Compound, Space group, Case, Theory, Remark, Result
amorphous InGaZnO4 quenched at 270 K/ps, -, "O atom (bonded to 1 In, 1 Ga and 2 Zn; 3.61 Å from the defect) at an O vacancy holding two H (charge +2; as one H on metal and a hydroxyl; the missing O was bonded to 1 In, 1 Ga and 2 Zn; nearest metals Ga at 1.8 Å, In at 2.1 Å, Zn at 2.4 Å, Zn at 2.5 Å and In at 3.5 Å)", DFT-r2SCAN, "not checked against measurements; a learned potential made the glass; without the cell's charged background, about 0.2 eV higher per unit of positive charge; with the core hole its sign may differ", initial-state ΔBE(O 1s) vs. the O mean in the defect-free film -0.48 eV; initial-state O 1s core-level binding energy shift relative to the same atom in the defect-free structure 0.04 eV
"bare CoSi2(111), ending in a Si-Co-Si trilayer", -, "surface Si atom (bonded to 2 Co and 2 Si, and to C of the adsorbate; level with the adsorbate-free surface's top heavy atom; one of 2 alike) beside intact adsorbed CF, coverage 0.91 per nm²", r²SCAN+rVV10, "at best metastable, as a reacted form is lower; a bond of the surface opens", smallest bonded Si–Co distance 2.34 angstrom; Si-Co bond length (max) 2.35 angstrom; Si-Si bond length (min) 2.50 angstrom; d_max(Si–Si) 2.51 angstrom; Si–C bond length to the adsorbate 1.99 angstrom
molybdenum disilicide, I4/mmm, "C11b structure, in uniaxial strain normal to (110), lateral lattice held", DFT-r2SCAN, -, small-strain constrained modulus 471 GPa
aluminum nitride, -, "(V_Al + B_Al) complex, charge 0, spin 3/2, about C1 symmetry, nucleus: Al with 4 N at 1.87 to 1.93 Å, 1.93 Å from the atom with the most spin", PBEsol on HSE06 geometries, -, ²⁷Al nuclear quadrupole coupling constant (NQCC) 4.27 MHz; atomic spin population (Voronoi partitioning) 0.001 electrons
an isolated pair of neutral K and Cd atoms, -, "lowest electronic state found, classical scattering by the repulsive part of the potential, Cd striking K at rest, by laboratory energy", scalar-relativistic r²SCAN, not checked against measurements, nuclear stopping power per unit atomic number density at 388 eV 641 eV Å²; nuclear stopping power per unit atomic number density at 1163 eV 1140 eV Å²; nuclear stopping power per unit atomic number density at 3875 eV 2030 eV Å²; nuclear stopping power per unit atomic number density at 11625 eV 3010 eV Å²
"dried amorphous SiO2, with strained, exposed Si and 1.4 free OH per nm²", -, "O atom (in C5H7O2; bonded to C, and to Si of the surface; O-C 1.27 Å, O-surface Si 1.92 Å) of reacted acetylacetone (enol) (split into C5H7O2 (on Si) and H (on O)), coverage 0.69 per nm²", r²SCAN on r²SCAN+rVV10 geometries, "one small patch, and a learned potential made the glass; the surface is metastable, as it has a lower form; other products may be lower", "net Bader charge of the oxygen atom in the ground state -1.29 e; Bader charge on core-ionised O, counting the hole's positive charge -0.78 e; adsorbate Bader electron gain in the core-hole state (overstates charge transfer) 0.12"
a-InGaZnO (In:Ga:Zn = 4:2:3), -, "O atom (bonded to 3 In and 1 Zn; 3.08 Å from the defect) at an O vacancy (charge 0; the missing O was bonded to 4 In; nearest metals In at 2.2 Å, In at 2.2 Å, In at 2.4 Å, In at 2.4 Å and In at 3.1 Å)", LAK on r²SCAN geometries, "such values missed their lab check; a learned potential made the glass; the sign means little, as η is near 1", C_Q (e²qQ/h) of ¹⁷O -1.77 MHz
HCN(ads) → CH(ads) + N(ads) on Rh(111) at a CN precoverage of 2.0 nm⁻², -, 1.01 nm² cell, optB88-vdW//rev-vdW-DF2, the same calculation in rev-vdW-DF2 missed its lab check on clean surfaces' barriers; any barrier to entering the layer is left out, "apparent activation barrier, referenced to the gas-phase reactant -0.43 eV"